Computed values

| Crystal | Case | Method | Remark | Result |
|---|---|---|---|---|
| Cl as an interstitial at the interface of Y3Si5(0001) on Si(111) | 1.3×10¹⁴ per cm² | r2SCAN meta-GGA | another sort of site lies lower; a lone dopant may differ; an idealized interface; this method failed its lab check | energy of an interstitial in Si away from the interface, relative to the main interface site 3.01 eV; energy of an interstitial at the interface relative to the main interface site 0.00 eV; E_rel of an interstitial in the Y3Si5 interior vs. the main interface site 0.93 eV; energy at the Si site in bulk Y3Si5 relative to the main interface site -0.26 eV |
| (010)-oriented NiGe contact on (001)-oriented germanium, with antimony substituted for germanium at the interface | 1.55×10¹⁴ per cm² | HSE06 hybrid DFT | a lone dopant may differ; an idealized interface; the same calculation in r2SCAN failed its lab check | total energy with the impurity replacing Ge in the interior of Ge minus that with it at the main interface site 0.99 eV; energy for Ge-site substitution in the third atomic layer of Ge with respect to the main interfacial site 0.26 eV; site energy when replacing a host atom in the second germanium atomic layer, with the main interface site taken as zero 0.12 eV; relative energy when substituting for Ge in the first Ge atomic layer (main interface site = 0) 0.00 eV; energy at the Ge site in bulk NiGe relative to the main interface site 0.40 eV |
| In_Ga substitutional defect at the interface between Pd(001) and GaN(0001) | 1.42×10¹⁴ per cm² | HSE06 hybrid DFT | an idealized interface; the same calculation in r2SCAN failed its lab check on Si and Ge | energy at the Ga site in bulk GaN relative to the main interface site 0.96 eV; energy on the Ga site in the third GaN atomic layer relative to the main interface site 0.77 eV; E(Ga site, 1st atomic layer of GaN) − E(main interface site) 0.00 eV |
| La impurity at the Co site of the CoSi2(001)/Si0.5Ge0.5(001) heterointerface | 1.62×10¹⁴ per cm² | r2SCAN meta-GGA | another sort of site lies lower; the contact is strongly strained; a lone dopant may differ; an idealized interface; this method failed its lab check | ΔE(X_Ge, interface) vs. main interface site -1.14 eV; ΔE(X_Co, interface) vs. main interface site 0.00 eV; energy on the Co site in the third CoSi2 atomic layer relative to the main interface site 2.96 eV; energy at the Co site in bulk CoSi2 relative to the main interface site 2.98 eV; energy at the Si site in bulk CoSi2 relative to the main interface site 2.86 eV |
| S replacing Si at the interface between Si(001) and SiO2, dimer interface model | 1.69×10¹⁴ per cm² | r2SCAN meta-GGA | another sort of site lies lower; energies inside the oxide are probably several eV too high; a lone dopant may differ; an idealized interface; this method failed its lab check | energy at the O site in bulk SiO2 relative to the main interface site -1.18 eV; energy at the Si site in bulk SiO2 relative to the main interface site 8.34 eV |
| Br as an interstitial at the interface of Ge on Si(110) | 1.59×10¹⁴ per cm² | HSE06 hybrid DFT | another sort of site lies lower | energy of an interstitial in Si away from the interface, relative to the main interface site 0.24 eV; site energy when replacing a host atom in the second germanium atomic layer, with the main interface site taken as zero -0.30 eV; energy of an interstitial at the interface relative to the main interface site 0.00 eV; energy of an interstitial in Ge away from the interface, relative to the main interface site 0.04 eV |
| carbon substituted for germanium or silicon at the interface of Ge grown on Si(001) | 1.69×10¹⁴ per cm² | r2SCAN meta-GGA | - | total energy with the impurity replacing Si in the interior of Si minus that with it at the main interface site 0.03 eV; energy for Si-site substitution in the sixth atomic plane of Si with respect to the main interfacial site 0.03 eV; energy for Si-site substitution in the third atomic layer of Si with respect to the main interfacial site 0.01 eV; site energy when replacing a host atom in the second silicon atomic layer, with the main interface site taken as zero 0.00 eV; relative energy when substituting for Si in the first Si atomic layer (main interface site = 0) 0.25 eV; relative energy when substituting for Ge in the first Ge atomic layer (main interface site = 0) 0.15 eV |
| phosphorus occupying the nitrogen site at the boundary between the AlN layer and the underlying GaN(0001) | 2.85×10¹⁴ per cm² | HSE06 hybrid DFT | - | energy at the N site in bulk GaN relative to the main interface site 0.00 eV; impurity energy on the N sublattice in the fourth atomic plane of GaN, referenced to the principal interfacial site 0.00 eV; energy for N-site substitution in the second GaN atomic layer with respect to the main interfacial site 0.00 eV; energy at the N site in bulk AlN relative to the main interface site 1.36 eV |
| Ge in place of Si at the interface of ZrSi2(010) on Si(001) | 1.69×10¹⁴ per cm² | r2SCAN meta-GGA | the contact is strongly strained; an idealized interface; this method failed its lab check | energy on the Si site in the third ZrSi2 atomic layer relative to the main interface site 0.06 eV; energy at the Si site in bulk ZrSi2 relative to the main interface site -0.05 eV |
| Se in place of Si at the interface of C49-TiSi2(131) on Si(111) | 1.3×10¹⁴ per cm² | HSE06 hybrid DFT | a nearly equal site gives another shift; an idealized interface; the same calculation in r2SCAN failed its lab check | total energy with the impurity replacing Si in the interior of Si minus that with it at the main interface site 2.14 eV; energy for Si-site substitution in the third atomic layer of Si with respect to the main interfacial site 0.68 eV; relative energy when substituting for Si in the first Si atomic layer (main interface site = 0) 0.00 eV; relative energy of the impurity substituting for Si in the first C49-TiSi2 atomic layer, referenced to the main interface site 0.09 eV; −E_seg for a dopant on the Si site in bulk C49-TiSi2, with E_seg = E(main interface site) − E(bulk) 1.78 eV |
| H as an interstitial at the interface of TiN(111) on Si(111) | 1.95×10¹⁴ per cm² | HSE06 hybrid DFT | another sort of site lies lower; the contact is strongly strained; an idealized interface; the same calculation in r2SCAN failed its lab check | energy of an interstitial in Si away from the interface, relative to the main interface site 2.40 eV; energy of an interstitial at the interface relative to the main interface site 0.00 eV; ΔE(X_Si, interface) vs. main interface site -0.18 eV; E_rel of an interstitial in the TiN interior vs. the main interface site 3.27 eV |
| Ti in place of Ni at the interface of NiSi2(111) on Si(111), type B | 1.95×10¹⁴ per cm² | r2SCAN meta-GGA | another sort of site lies lower; an idealized interface; this method failed its lab check | energy of an interstitial in Si away from the interface, relative to the main interface site 0.71 eV; energy for Ni-site substitution in the second NiSi2 atomic layer with respect to the main interfacial site 0.00 eV; energy on the Si site in the third NiSi2 atomic layer relative to the main interface site -1.28 eV; energy at the Ni site in bulk NiSi2 relative to the main interface site 0.18 eV; energy at the Si site in bulk NiSi2 relative to the main interface site -1.39 eV |
| F as an interstitial at the interface of In0.5Al0.5P on In0.5Ga0.5P(001) | 1.55×10¹⁴ per cm² | r2SCAN meta-GGA | - | E_rel of an interstitial in the In0.5Ga0.5P interior vs. the main interface site 0.63 eV; energy of an interstitial at the interface relative to the main interface site 0.00 eV; E_rel of an interstitial in the In0.5Al0.5P interior vs. the main interface site 0.06 eV |
| (001)-oriented PdSi contact on (111)-oriented silicon, with phosphorus substituted for silicon at the interface | 1.3×10¹⁴ per cm² | HSE06 hybrid DFT | a nearly equal site gives another shift; an idealized interface; the same calculation in r2SCAN failed its lab check | total energy with the impurity replacing Si in the interior of Si minus that with it at the main interface site 0.71 eV; energy for Si-site substitution in the third atomic layer of Si with respect to the main interfacial site 0.24 eV; site energy when replacing a host atom in the second silicon atomic layer, with the main interface site taken as zero 0.01 eV; E(Si site, 1st atomic layer of PdSi) − E(main interface site) 0.00 eV; energy at the Si site in bulk PdSi relative to the main interface site 0.98 eV |
| B-for-Si substitution at the C49-TiSi2(010)//Si(001) interface | 1.69×10¹⁴ per cm² | r2SCAN meta-GGA | another sort of site lies lower; the contact is strongly strained; an idealized interface; this method failed its lab check | −E_seg for a dopant on the Si site in bulk C49-TiSi2, with E_seg = E(main interface site) − E(bulk) -0.46 eV |
| Ti-site Zr at the interface of TiSi2(111) (C54 structure) with silicon (001) | 1.12×10¹⁴ per cm² | HSE06 hybrid DFT | an idealized interface; the same calculation in r2SCAN failed its lab check | E(X_Ti, second atomic layer, C54-TiSi2) − E(main interface site) 0.00 eV; impurity energy on the titanium sublattice deep inside the C54-TiSi2 layer, measured from the main interface site 0.78 eV |
| Al in place of Si at the interface of NiSi2(111) on Si(111), type A | 1.95×10¹⁴ per cm² | HSE06 hybrid DFT | an idealized interface; the same calculation in r2SCAN failed its lab check | total energy with the impurity replacing Si in the interior of Si minus that with it at the main interface site 1.75 eV; energy for Si-site substitution in the third atomic layer of Si with respect to the main interfacial site 1.63 eV; energy on the Si site in the third NiSi2 atomic layer relative to the main interface site 0.00 eV; energy at the Si site in bulk NiSi2 relative to the main interface site -0.48 eV |
| potassium in an interstitial site at the Si(110)/SiO2 interface, abrupt-interface model | 1.59×10¹⁴ per cm² | HSE06 hybrid DFT | another sort of site lies lower; a nearly equal site gives another shift; energies inside the insulator are largely the cost of charging the slab; a lone dopant may differ; an idealized interface; this method failed its lab check | energy of an interstitial in Si away from the interface, relative to the main interface site 5.48 eV; ΔE(X_O, interface) vs. main interface site -0.45 eV; energy of an interstitial at the interface relative to the main interface site 0.00 eV |